DFT results

| Formula | Space group | Theory | E_f [eV atom⁻¹] |
|---|---|---|---|
| K2ZrTe3O12 | R-3m | DFT-r2SCAN | -1.74 |
| La-Pd-Au compound La3Pd2Au4 | C2/m | DFT-r2SCAN | -0.87 |
| Ba-Mg-Ag compound Ba5Mg4Ag4 | I4/m | DFT-r2SCAN | -0.17 |
| La-Y-In-Al compound LaYInAl | P4mm | DFT-r2SCAN | -0.52 |
| NbMoB2 (niobium molybdenum boride) | Amm2 | DFT-r2SCAN | -0.69 |
| Ag4TeCl2 | Cc | r²SCAN+rVV10 | -0.40 |
| HfTiP2 (hafnium titanium phosphide) | P-6m2 | DFT-r2SCAN | -1.37 |
| LiIn2PaTe4 (lithium indium protactinium telluride) | P2/m | r²SCAN+rVV10 | -0.68 |